DFT results

r²SCAN gives the (211) surface of Ag5Au4Al [P4/m] (slab: large) an adsorption energy of H2O by r2SCAN of -0.56 eV, an adsorption energy of NH3 by r2SCAN of -0.85 eV and an adsorption energy of H2O less that of NH3 by r2SCAN of 0.29 eV.
HSE predicts that BaPb6Cu2S8 [P4_332] has a calculated band gap of 1.61 eV.
r2SCANh predicts that AgIn15Mo8O48 [Cm] has a net moment of 0.00 μB/atom.
HSE predicts that Ge6B7As6N7 [P-6] has a calculated band gap of 1.72 eV.
r²SCAN gives the WMo2C2O2 (0001) surface [R-3m] a work function of 7.54 eV.
r²SCAN gives the (100) surface of Sr3P2O [P4/mbm] a surface energy of 0.73 J/m2.
r²SCAN predicts that trivanadium silicide [P4_2/n] has a largest atomic moment of 0.52 μB, a magnetisation of 0.00 T, a size of the spin polarisation at Fermi level of 0.00 % and a lead of parallel spins over the best other order of -11 meV per magnetic atom.
r2SCAN+rVV10 gives K2CuGaAs2 [P4_2/m] a net moment of 0.00 μB/atom.
r²SCAN predicts that LiZr30Ge8N10Te4 [P2/m] has a volume of 18.4 Å³/atom.
r²SCAN gives Cd4PoSe3 [I-42m] (elements: metals) an energy of the cheapest swap of two unlike atoms of 3.44 eV.
HSE gives SrCu2O4 [I4_1/a] a net moment of 0.00 μB/atom.
HSE predicts that BaZn3(NH2)3F5 [P1] has a net moment of 0.00 μB/atom.
r²SCAN predicts that the (201) surface of GdNi4Al [Cmmm] has a work function of 3.96 eV.
r²SCAN gives the La6PdGa2 (10-10) surface [P-62m] a surface energy of 0.88 J/m2.
r2SCAN+U predicts that Tm2V2O7 [P21] has a volume of 11.1 Å³/atom.
r2SCAN+rVV10 predicts that Zn8SeS7 [P3m1] has a density of 4.35 g/cm³ and a cohesive energy of 3.30 eV/atom.